Relaxed structures from a DFT study of the reaction O-Zr(NMe2)3* + OH → O-Zr(NMe2)2(OH)* + NMe2 (ligand's substitution by a radical; following O-H* + Zr(NMe2)4 → O-Zr(NMe2)3* + HNMe2; the grafted Zr is bonded to two O of the surface) on hydroxylated monoclinic ZrO2(-111), with 4.5 bridging OH per nm²

They can include metastable forms and reference structures, such as a clean host or a free molecule. Learned potentials proposed many of the starting structures, and made any amorphous part.

A slab (C4H24N2O79Zr37), relaxed in r2SCAN+rVV10 with the first 45 atoms held:
146
Lattice="11.9703 0 0 -4.9808 11.1149 0 0 0 27.5" pbc="T T F"
H 0.136 2.003 6.001
H 6.455 5.707 6.001
H 0.808 9.414 6
H 7.439 2.71 6.131
H 1.79 6.416 6.131
H -3.862 10.115 6.135
O -0.314 2.757 6.399
O 6.005 6.461 6.4
O 0.357 10.167 6.4
O 7.946 3.331 6.665
O 2.297 7.037 6.664
O -3.355 10.739 6.665
O 10.665 0.424 7.316
O 5.014 4.129 7.315
O -0.636 7.834 7.316
O 4.15 0.677 7.63
O 8.146 0.699 7.563
Zr 9.684 2.355 7.648
O -1.501 4.382 7.631
O 2.496 4.404 7.561
Zr 4.033 6.059 7.648
O -3.154 8.109 7.562
O 4.819 8.087 7.63
Zr -1.617 9.764 7.648
Zr 3.741 2.632 8.046
Zr -1.91 6.337 8.046
Zr 4.411 10.042 8.046
Zr 6.226 0.108 8.101
Zr 0.575 3.813 8.1
Zr 6.894 7.518 8.101
O 1.75 2.014 8.175
O 8.07 5.719 8.178
O 2.42 9.424 8.178
Zr 0.501 0.4 8.405
Zr 6.821 4.106 8.405
Zr 1.17 7.811 8.405
O 5.89 2.14 8.743
O 0.24 5.845 8.743
O 6.559 9.55 8.743
O -0.659 2.231 9.026
O 5.661 5.936 9.027
O 0.01 9.641 9.027
O 8.57 3.07 9.241
O 2.919 6.775 9.241
O -2.731 10.48 9.24
O 3.794 3.009 9.977
O -1.864 6.696 9.993
O 4.471 10.428 9.997
O 6.691 0.186 10.319
O 1.02 3.902 10.305
O 7.354 7.596 10.339
O 0.243 0.314 10.545
O 6.57 4.021 10.542
O 0.913 7.727 10.544
Zr 5.567 2.025 10.84
Zr -0.095 5.734 10.84
Zr 6.212 9.455 10.886
O 4.252 0.468 11.035
O 4.918 7.873 11.028
O -1.405 4.166 11.069
Zr -0.269 2.332 11.16
Zr 6.04 6.037 11.167
Zr 0.395 9.748 11.161
Zr -2.678 10.96 11.247
Zr 8.618 3.535 11.284
Zr 2.969 7.264 11.253
O 9.753 1.731 11.44
O 4.082 5.445 11.388
O -1.572 9.129 11.39
Zr 8.461 0.146 11.613
Zr 2.775 3.876 11.561
Zr -2.881 7.565 11.593
O 1.795 1.876 11.854
O 8.099 5.542 11.926
O 2.463 9.291 11.892
O 7.302 1.985 12.092
O 1.639 5.699 12.101
O -3.996 9.411 12.127
O 4.557 2.972 12.397
O -1.103 6.605 12.444
O 5.232 10.304 12.492
O -0.202 2.791 13.19
O 6.077 6.484 13.202
O 0.415 10.136 13.177
O 3.308 7.331 13.379
O -2.32 11.075 13.385
O 8.933 3.612 13.536
O 8.148 0.067 13.729
O 2.443 3.75 13.663
O -3.232 7.45 13.69
Zr 1.542 1.766 14.001
Zr 2.165 9.183 14.014
Zr 7.812 5.464 14.063
O 0.256 0.181 14.317
Zr 2.142 5.796 14.31
Zr -3.551 9.494 14.314
Zr 7.633 2.009 14.359
Zr 4.552 3.248 14.35
Zr -1.068 6.987 14.376
O 0.939 7.59 14.355
O 5.665 1.419 14.451
O 6.578 3.848 14.492
Zr 5.27 10.672 14.553
Zr -1.224 3.652 14.757
O 0.188 5.209 14.813
O 4.172 5.225 14.773
Zr 4.956 7.233 14.78
O -1.484 8.916 14.777
Zr -0.699 10.954 14.762
O 6.51 8.892 14.869
O 3.98 9.113 15.031
O 9.824 1.655 15.054
O -2.347 5.492 15.129
O 3.293 1.787 15.153
O 0.503 2.581 15.71
O 1.099 10.112 15.739
O 6.694 6.317 15.782
O 3.018 6.824 16.043
O -2.594 10.553 16.018
H 1.598 10.855 16.125
H 7.192 7.006 16.236
H 0.978 3.137 16.333
H 1.975 0.22 16.399
O 7.538 1.564 16.407
H 2.552 7.578 16.422
O 10.185 3.526 16.899
N 5.237 10.79 16.982
H 0.035 0.797 17.087
Zr 9.27 1.638 17.184
H 9.798 4.352 17.205
H 3.552 9.601 17.432
H 7.239 10.18 17.368
H 5.094 8.749 17.551
C 6.568 11.029 17.55
C 4.594 9.714 17.731
H 11.499 0.067 18.639
H 4.635 9.909 18.811
H 7.096 1.021 19.221
N 9.074 1.733 19.247
H -0.98 2.497 19.639
C 7.861 1.335 19.936
C 10.091 2.176 20.174
H 7.444 2.16 20.531
H 8.041 0.496 20.626
H 9.746 3.027 20.78
H 10.385 1.381 20.877

A slab (C4H24N2O79Zr37), relaxed in r2SCAN+rVV10 with the first 45 atoms held:
146
Lattice="11.9703 0 0 -4.9808 11.1149 0 0 0 27.5" pbc="T T F"
H 0.136 2.003 6.001
H 6.455 5.707 6.001
H 0.808 9.414 6
H 7.439 2.71 6.131
H 1.79 6.416 6.131
H -3.862 10.115 6.135
O -0.314 2.757 6.399
O 6.005 6.461 6.4
O 0.357 10.167 6.4
O 7.946 3.331 6.665
O 2.297 7.037 6.664
O -3.355 10.739 6.665
O 10.665 0.424 7.316
O 5.014 4.129 7.315
O -0.636 7.834 7.316
O 4.15 0.677 7.63
O 8.146 0.699 7.563
Zr 9.684 2.355 7.648
O -1.501 4.382 7.631
O 2.496 4.404 7.561
Zr 4.033 6.059 7.648
O -3.154 8.109 7.562
O 4.819 8.087 7.63
Zr -1.617 9.764 7.648
Zr 3.741 2.632 8.046
Zr -1.91 6.337 8.046
Zr 4.411 10.042 8.046
Zr 6.226 0.108 8.101
Zr 0.575 3.813 8.1
Zr 6.894 7.518 8.101
O 1.75 2.014 8.175
O 8.07 5.719 8.178
O 2.42 9.424 8.178
Zr 0.501 0.4 8.405
Zr 6.821 4.106 8.405
Zr 1.17 7.811 8.405
O 5.89 2.14 8.743
O 0.24 5.845 8.743
O 6.559 9.55 8.743
O -0.659 2.231 9.026
O 5.661 5.936 9.027
O 0.01 9.641 9.027
O 8.57 3.07 9.241
O 2.919 6.775 9.241
O -2.731 10.48 9.24
O 3.793 3.01 9.976
O -1.864 6.695 9.993
O 4.471 10.427 9.998
O 6.69 0.184 10.318
O 1.02 3.902 10.304
O 7.355 7.596 10.339
O 0.243 0.314 10.545
O 6.57 4.022 10.541
O 0.913 7.727 10.544
Zr 5.567 2.025 10.84
Zr -0.096 5.734 10.84
Zr 6.213 9.455 10.885
O 4.252 0.467 11.035
O 4.918 7.874 11.028
O -1.405 4.165 11.072
Zr -0.269 2.332 11.16
Zr 6.04 6.037 11.168
Zr 0.395 9.748 11.161
Zr -2.678 10.96 11.247
Zr 8.617 3.533 11.284
Zr 2.97 7.265 11.253
O 9.754 1.73 11.44
O 4.083 5.446 11.389
O -1.572 9.128 11.39
Zr 8.458 0.148 11.612
Zr 2.775 3.877 11.56
Zr -2.881 7.565 11.593
O 1.794 1.876 11.854
O 8.1 5.54 11.927
O 2.464 9.291 11.891
O 7.303 1.985 12.085
O 1.639 5.699 12.101
O -3.996 9.411 12.127
O 4.554 2.971 12.395
O -1.102 6.606 12.443
O 5.234 10.305 12.494
O -0.205 2.785 13.193
O 6.079 6.488 13.202
O 0.416 10.134 13.177
O 3.309 7.332 13.379
O -2.318 11.076 13.384
O 8.938 3.606 13.542
O 8.147 0.068 13.728
O 2.442 3.751 13.663
O -3.232 7.45 13.689
Zr 1.542 1.766 14.002
Zr 2.167 9.184 14.013
Zr 7.813 5.463 14.063
O 0.26 0.179 14.318
Zr 4.551 3.248 14.348
Zr 2.143 5.796 14.31
Zr -3.547 9.493 14.313
O 5.664 1.42 14.448
Zr 7.635 2.011 14.369
Zr -1.067 6.987 14.374
O 0.94 7.589 14.356
O 6.575 3.853 14.481
Zr 5.273 10.671 14.546
Zr -1.224 3.649 14.76
O 0.187 5.205 14.811
O 4.172 5.227 14.774
Zr 4.957 7.233 14.78
O -1.483 8.915 14.774
Zr -0.697 10.956 14.761
O 6.514 8.891 14.874
O 3.981 9.114 15.032
O 9.831 1.633 15.067
O -2.346 5.494 15.128
O 3.292 1.789 15.154
O 0.501 2.581 15.713
O 1.099 10.111 15.739
O 6.696 6.315 15.784
O 3.018 6.825 16.043
O -2.584 10.554 16.017
H 1.595 10.847 16.139
H 7.192 7.013 16.226
H 0.979 3.134 16.338
H 1.99 0.223 16.399
O 7.538 1.625 16.4
H 2.55 7.577 16.423
O 10.146 3.526 16.886
N 5.249 10.788 17.011
H 0.055 0.783 17.071
Zr 9.279 1.624 17.196
H 9.786 4.366 17.186
H 7.259 10.158 17.299
H 3.585 9.566 17.45
H 5.14 8.726 17.498
C 6.604 11.006 17.532
C 4.633 9.676 17.73
H 11.592 0.017 18.623
H 7.612 3.056 18.565
H 4.692 9.819 18.817
N 9.042 1.646 19.255
C 8.023 2.656 19.504
H 7.166 2.247 20.059
H 8.421 3.509 20.074
H 10.327 0.371 20.31
C 9.556 1.121 20.493
H 8.764 0.645 21.091
H 9.999 1.91 21.119
